Calculated properties

crystal; space group; system; theory; remark; result; measured
LuInCr2O8; P-3m1; -; optB88-vdW; -; energy of formation -2.4 eV per atom; -
Co2NiAg3; P3m1; (0001)-plane biaxial strain: -1%; DFT-PBEsol; -; strain normal to the (0001) plane 0.736 %; -
C22H24S2; P-1; -; HSE06+D3; -; longest distance from H to its first shell of neighbours 1.096 Å; -
SrSmNi2O5; Pmma; -; PBE+U; -; energy of formation -2.3 eV per atom; -
Pb2STe; Cmmm; -; DFT (r2SCAN); -; energy of formation -0.6 eV per atom; -
Sr4Au3Sb; I4/mmm; -; DFT-PBEsol; -; lowest optical phonon at the zone centre (negative if imaginary) 36.01 cm⁻¹; -
Rb2CuCrCl6; P-3m1; magnetic moments in a 120° spiral; DFT (r2SCAN); -; "largest spin moment on one atom 2.731 μB; energy relative to the parallel start -0.003 meV per Cr atom"; -
C8H10N2O6; P1; -; MS-B86bl; -; mean electron mass 6.18 electron masses; -
SnPb2STe2; Imm2; -; hybrid DFT (HSE06); -; volume 31 Å³ per atom; -
TiGe3S4Se4; P3m1; pressurized to 1 GPa; r²SCAN+D3(BJ); -; "lattice constant a 3.488 Å; lattice constant c 23.33 Å; density 4.797 g/cm³; mean distance to the nearest neighbour 2.474 Å; mean distance from the Ge site to its 6 nearest neighbours 2.488 Å"; -
Na2CaGe; Fm-3m; -; DFT-PBEsol; -; lowest optical phonon at the zone centre (negative if imaginary) 82.38 cm⁻¹; -
MnH2; Pbcn; on the lattice of MgH2; hybrid DFT (HSE06); -; net moment 1.7 μB per atom; -
Ga5Al2N5Sb2; R3m; -; MACE-MPA-0 (machine-learned potential); -; "elastic constant C44 6.97 GPa; Poisson's ratio (Hill average) 0.359"; -
PbZn2Se2Te; Immm; -; DFT-PBEsol; -; energy of formation -0.3 eV per atom; -
Co2WSi3; P-4m2; (001)-plane biaxial strain: +1.6%; DFT-PBEsol; -; volume 14 Å³ per atom; -
Y3Ni2Ag3; P-62m; (0001)-plane biaxial strain: -2%; DFT (r2SCAN); -; "lattice constant a 7.040 Å; lattice constant c 3.725 Å; density 7.351 g/cm³; mean distance to the nearest neighbour 2.784 Å; shortest distance from Ni to its first shell of neighbours 2.757 Å; longest distance from Ni to its first shell of neighbours 2.830 Å"; -
CaLa2Se3; P-3m1; -; DFT (r2SCAN); -; "lattice constant a 4.273 Å; lattice constant c 10.54 Å; density 5.529 g/cm³; mean distance to the nearest neighbour 2.988 Å"; -
RuNi5; Amm2; (010)-plane biaxial strain: +1.2%; DFT-PBEsol; -; net moment 0.5 μB per atom; -
GeSi8C; R3m; -3% uniaxial strain along [11-20]; GFN1-xTB (tight binding); doubtful: this method may have relaxed the cell to another structure than the given one; volume 20 Å³ per atom; -
ScHfTaO6; P-31c; (0001)-plane biaxial strain: -1.5%; hybrid DFT (HSE06); -; "calculated smallest direct gap 5.464 eV; energy relative to the unstrained cell 6.947 meV/atom; mean in-plane stress, positive in tension -6.444 GPa"; -
orthorhombic germanium monosulfide; -; -; hybrid DFT (HSE06); -; calculated band gap 1.7 eV; band gap 1.65 eV (orthorhombic, direct)
Hf2SSe3; P3m1; -; rev-vdW-DF2; -; lowest optical phonon at the zone centre (negative if imaginary) 22.38 cm⁻¹; -
ZnBi2; P-3m1; +1.8% shear strain between [1-100] and [0001]; optB88-vdW; doubtful; energy relative to the unstrained cell -0.357 meV/atom; -
Sn3Br2I4; P-3m1; at 4 GPa; GW (G0W0 from r²SCAN); -; calculated band gap 2.1 eV; -